| Formula | System | Theory | Remark | Initial-state O 1s core-level shift (CLS) from the mean O binding energy in the defect-free film [eV] | Initial-state O 1s core-level binding energy shift relative to the same atom in the defect-free structure [eV] |
|---|---|---|---|---|---|
| Ga-Zn-O in the amorphous phase (Ga:Zn at. ratio 5:1) | O atom (bonded to 3 Ga; 2.67 Å from the defect) at an O vacancy holding one H (charge -1; as H on metal; the missing O was bonded to 3 Ga; nearest metals Ga at 1.5 Å, Ga at 1.5 Å, Ga at 1.8 Å, Ga at 3.3 Å and Ga at 3.5 Å) | r2SCAN meta-GGA | not checked against measurements; a learned potential made the glass; metals trap two of the electrons; without the cell's charged background, about 0.2 eV higher per unit of positive charge; with the core hole its sign may differ | 0.29 | -0.24 |
| amorphous Ga-Zn oxide (Ga:Zn = 2:1) | O atom (bonded to 3 Ga; 3.59 Å from the defect) at interstitial H (charge +1; as a hydroxyl; nearest metals Ga at 2.3 Å, Zn at 2.6 Å, Zn at 2.6 Å, Ga at 3.0 Å and Zn at 3.3 Å) | r2SCAN meta-GGA | not checked against measurements; a learned potential made the glass; without the cell's charged background, about 0.2 eV higher per unit of positive charge; with the core hole its sign may differ | 0.12 | 0.02 |
| In-Zn-O in the amorphous phase (In:Zn at. ratio 1:5) | O atom (bonded to 2 In and 2 Zn; 2.83 Å from the defect) at interstitial H (charge -1; as H on metal; nearest metals Zn at 1.6 Å, Zn at 1.7 Å, Zn at 2.4 Å, Zn at 2.5 Å and In at 3.1 Å) | r2SCAN meta-GGA | not checked against measurements; a learned potential made the glass; usually not the lowest form at this charge; without the cell's charged background, about 0.2 eV higher per unit of positive charge; with the core hole its sign may differ | 0.16 | 0.02 |
| amorphous In-Ga oxide (In:Ga = 2:1) | O atom (bonded to 2 In and 1 Ga; 3.87 Å from the defect) (the higher in shift of 2 such) at interstitial H (charge +1; as a hydroxyl; nearest metals In at 2.5 Å, In at 2.6 Å, In at 2.7 Å, In at 2.7 Å and Ga at 3.2 Å) | r2SCAN meta-GGA | not checked against measurements; a learned potential made the glass; without the cell's charged background, about 0.2 eV higher per unit of positive charge; with the core hole its sign may differ | 0.14 | 0.18 |
| amorphous In-Ga oxide (In:Ga = 3:1) | O atom (bonded to 2 In and 2 Ga; 3.66 Å from the defect) at interstitial H (charge +1; as a hydroxyl; nearest metals Ga at 2.5 Å, In at 2.6 Å, In at 2.9 Å, In at 3.0 Å and In at 3.1 Å) | r2SCAN meta-GGA | not checked against measurements; a learned potential made the glass; without the cell's charged background, about 0.2 eV higher per unit of positive charge; with the core hole its sign may differ | 1.04 | 0.11 |
| a-InGaZnO (In:Ga:Zn = 5:1:6) | O atom (bonded to 1 In, 1 Ga and 2 Zn; 2.90 Å from the defect) at interstitial H (charge +1; as a hydroxyl; nearest metals Ga at 2.6 Å, In at 2.7 Å, In at 2.8 Å, In at 2.9 Å and Zn at 3.3 Å) | r2SCAN meta-GGA | not checked against measurements; a learned potential made the glass; without the cell's charged background, about 0.2 eV higher per unit of positive charge; with the core hole its sign may differ | 0.35 | -0.02 |
| amorphous In-Ga-Zn oxide (In:Ga:Zn = 3:2:1) | O atom (bonded to 2 In and 1 Ga; 2.77 Å from the defect) at an O vacancy (charge +2; the missing O was bonded to 1 In and 2 Ga; nearest metals Ga at 1.7 Å, In at 2.3 Å, Ga at 2.9 Å, Ga at 3.0 Å and In at 3.5 Å) | r2SCAN meta-GGA | not checked against measurements; a learned potential made the glass; without the cell's charged background, about 0.2 eV higher per unit of positive charge; with the core hole its sign may differ | 0.15 | 0.28 |
| In-Zn-O in the amorphous phase (In:Zn at. ratio 5:1) | O atom (bonded to 3 In and 1 Zn; 3.98 Å from the defect) at interstitial H (charge -1; as a hydroxyl; nearest metals Zn at 2.3 Å, Zn at 2.6 Å, In at 2.7 Å, In at 2.7 Å and In at 3.0 Å) | r2SCAN meta-GGA | not checked against measurements; a learned potential made the glass; it may ionize in a larger cell; metals trap two of the electrons, and in HSE06 such forms are almost never as stable as charge +1; includes a lasting rearrangement of the glass; without the cell's charged background, about 0.2 eV higher per unit of positive charge; with the core hole its sign may differ | 0.09 | 0.33 |
| In-Ga-O in the amorphous phase (In:Ga at. ratio 1:1) | O atom (bonded to 2 In and 1 Ga; 2.53 Å from the defect) at interstitial H (charge -1; as H on metal; nearest metals In at 1.7 Å, Ga at 2.7 Å, In at 2.8 Å, Ga at 2.8 Å and Ga at 3.4 Å) | r2SCAN meta-GGA | not checked against measurements; a learned potential made the glass; usually not the lowest form at this charge; without the cell's charged background, about 0.2 eV higher per unit of positive charge; with the core hole its sign may differ | 0.10 | 0.28 |
| In-Ga-O in the amorphous phase (In:Ga at. ratio 1:2) | O atom (bonded to 1 In and 2 Ga; 2.44 Å from the defect) at an O vacancy (charge 0; the missing O was bonded to 3 Ga; nearest metals Ga at 1.5 Å, In at 2.2 Å, Ga at 2.8 Å, Ga at 2.9 Å and Ga at 3.4 Å) | r2SCAN meta-GGA | not checked against measurements; a learned potential made the glass; with the core hole its sign may differ | -0.05 | 0.41 |
| In-Zn-O in the amorphous phase (In:Zn at. ratio 1:1) | O atom (bonded to 3 In and 1 Zn; 3.36 Å from the defect) at an O vacancy with one H 2.3 Å away (charge -1; as H on metal; the missing O was bonded to 1 In and 3 Zn; the metals nearest to the vacant site are In at 1.5 Å, Zn at 1.7 Å, Zn at 1.9 Å, Zn at 2.4 Å and Zn at 3.4 Å) | r2SCAN meta-GGA | not checked against measurements; a learned potential made the glass; it may ionize in a larger cell; metals trap two of the electrons, and in HSE06 such forms are almost never as stable as charge +1; without the cell's charged background, about 0.2 eV higher per unit of positive charge; with the core hole its sign may differ | 0.28 | -0.03 |
| non-crystalline Ga2O3 | O atom (bonded to 3 Ga; 3.00 Å from the defect) at an O vacancy (charge +2; the missing O was bonded to 4 Ga; nearest metals Ga at 2.1 Å, Ga at 2.1 Å, Ga at 2.3 Å, Ga at 2.4 Å and Ga at 3.1 Å) | r2SCAN meta-GGA | not checked against measurements; a learned potential made the glass; without the cell's charged background, about 0.2 eV higher per unit of positive charge; with the core hole its sign may differ | 0.29 | 0.34 |
| amorphous In-Ga oxide (In:Ga = 1:5) | O atom (bonded to 1 In and 2 Ga; 3.45 Å from the defect) at interstitial H (charge +1; as a hydroxyl; nearest metals Ga at 2.4 Å, Ga at 2.6 Å, Ga at 2.9 Å, Ga at 2.9 Å and In at 3.1 Å) | r2SCAN meta-GGA | not checked against measurements; a learned potential made the glass; includes a lasting rearrangement of the glass; without the cell's charged background, about 0.2 eV higher per unit of positive charge; with the core hole its sign may differ | -0.17 | 0.29 |
| a-InGaZnO (In:Ga:Zn = 1:2:1) | O atom (bonded to 1 In and 2 Ga; to 1 In, 2 Ga and 1 Zn without the defect; 3.48 Å from the defect) at interstitial H (charge -1; as a hydroxyl; nearest metals Zn at 2.2 Å, Ga at 2.2 Å, In at 2.7 Å, Zn at 2.8 Å and Ga at 3.1 Å) | r2SCAN meta-GGA | not checked against measurements; a learned potential made the glass; metals trap two of the electrons, and in HSE06 such forms are almost never as stable as charge +1; without the cell's charged background, about 0.2 eV higher per unit of positive charge; with the core hole its sign may differ | -0.11 | -0.58 |
| In-Zn-O in the amorphous phase (In:Zn at. ratio 1:3) | O atom (bonded to 3 In and 1 Zn; 3.88 Å from the defect) at an O vacancy (charge +2; the missing O was bonded to 1 In and 3 Zn; nearest metals Zn at 2.2 Å, Zn at 2.2 Å, In at 2.6 Å, Zn at 2.6 Å and Zn at 3.5 Å) | r2SCAN meta-GGA | not checked against measurements; a learned potential made the glass; without the cell's charged background, about 0.2 eV higher per unit of positive charge; with the core hole its sign may differ | 0.03 | 0.02 |
| a-InGaZnO (In:Ga:Zn = 2:3:1) | O atom (bonded to 2 In and 2 Ga; 3.54 Å from the defect) at an O vacancy holding one H (charge -1; as H on metal; the missing O was bonded to 1 In, 1 Ga and 2 Zn; nearest metals Zn at 1.8 Å, Zn at 1.9 Å, Ga at 2.1 Å, In at 2.4 Å and In at 3.4 Å) | r2SCAN meta-GGA | not checked against measurements; a learned potential made the glass; metals trap two of the electrons, and in HSE06 such forms are almost never as stable as charge +1; without the cell's charged background, about 0.2 eV higher per unit of positive charge; with the core hole its sign may differ | -0.03 | -0.06 |